Simulation summary

According to HSE, dipotassium fluorophosphate (K2PO3F) (No. 62) has a high-frequency dielectric constant of 2.13, a n of 1.46, a birefringence of 0.023, a sub-gap reflectivity R of 0.035 and a clamped-ion polarisability of 7.40 Å³ per formula unit. At the r²SCAN level, Cu2C5NH4SCl (Pc) shows a high-frequency dielectric constant of 4.22, an ionic part of the relative permittivity of 1.47, a n of 2.06, a birefringence of 0.369, a sub-gap reflectivity R of 0.119 and a clamped-ion polarisability of 21.4 Å³ per formula unit. According to r²SCAN and r²SCAN+rVV10, AlGeSe (No. 166) has a high-frequency dielectric constant of 7.56, an ionic part of the relative permittivity of 1.64, a n of 2.75, a birefringence of 0.427, a sub-gap reflectivity R of 0.218 and a clamped-ion polarisability of 11.9 Å³ per formula unit. At the HSE level, Ba3FeO4 (No. 167) shows a high-frequency dielectric constant of 3.93, a n of 1.98, a birefringence of 0.035, a sub-gap reflectivity R of 0.109 and a clamped-ion polarisability of 17.8 Å³ per formula unit.